Calculated properties

Q: What does r²SCAN with HSE06 band edges give for manganese incorporated on the zirconium sublattice (Mn<sub>Zr</sub>) in HZO (Cmmm) (μ<sub>i</sub> = μ<sub>i</sub>(pure element) for every species) (remark: not checked against measurements)?
A: The formation energy with Fermi level in mid gap is 5.58 eV and the most stable charge with Fermi level in mid gap is -1 e.

Q: What does HSE06 hybrid DFT give for Ti on Zn's site in MgZnSe2 (P-4m2) (an ordered alloy, with the pure elements as reservoirs) (remark: a hybrid suits this metal reservoir poorly; not checked against measurements)?
A: The formation energy with Fermi level in mid gap is -0.45 eV, the most stable charge with Fermi level in mid gap is 1 e, the formation energy with Fermi level at valence band top (charge +2) is -2.43 eV, the formation energy with Fermi level at valence band top (charge +1) is -1.93 eV and the formation energy with Fermi level at valence band top (charge 0) is -0.18 eV.